rev-vdW-DF2//r2SCAN+rVV10 gives the reaction O(g) → O(surface) on initially bare Si0.5Ge0.5(100), with buckled dimers (p(2×2)), after adsorbing 6.5 O per nm² (1.23 nm² cell) (remark: r2SCAN+rVV10 missed its lab check on metals; a rebuilt layer, which a real surface needn't reach; one random arrangement of the alloy) a mean reaction energy (from zero up to this coverage) of -7.09 eV.
RPBE//r2SCAN+rVV10 gives the reaction 1/2 F2(g) → F(surface) on cubic TaN(100) + 7.8 F/nm² (adsorbed on the bare surface) (cell area 0.77 nm²) (remark: not checked against measurements; r2SCAN+rVV10's magnetism here may be an artefact; the starting surface has a lower form) a mean reaction energy (from zero up to this coverage) of -4.16 eV and a mean reaction energy (from 5.2 per nm² up to this coverage) of -3.96 eV.
HSE06//r2SCAN+rVV10 predicts that the reaction 1/2 H2(g) → H(surface) on H/4H-SiC(11-20) at 1.9 H per nm², starting from the bare surface (cell area 1.07 nm²) (remark: r2SCAN+rVV10 missed its lab check on metals) has a mean reaction energy (from zero up to this coverage) of -1.27 eV.
rev-vdW-DF2//r2SCAN+rVV10 gives the reaction N(surface) + 3/2 Cl2(g) → 3 Cl(surface) + 1/2 N2(g) on NbN(100), starting from the clean surface, with 5.2 N per nm² each exchanged for 3 Cl (cell area 0.78 nm²) (remark: not checked against measurements; a rebuilt layer, which a real surface needn't reach; the slab may be too thin) a mean reaction energy (from zero up to this coverage) of -3.84 eV.